DFT results

rhombohedral LaAuGe₂ (R-3m, #166) by PBEsol => Hill-averaged Poisson ratio 0.329, longitudinal wave velocity of the polycrystalline aggregate 3.858 km s⁻¹, polycrystalline shear wave velocity 1.947 km s⁻¹, Debye temperature ΘD from the average sound velocity 234.7 K
monoclinic NbAu₄ (C2/m, #12) by r2SCAN => bulk modulus B 174 GPa
AgCuGa2O4 (P-6m2) by PBEsol => average volume per atom 11 Å³ per atom
tetragonal TiNiSi₂ (P4/nmm, #129) by PET-OMat-S (machine-learned potential) => lowest ω_opt(Γ) (< 0 if imaginary) 149.7 cm-1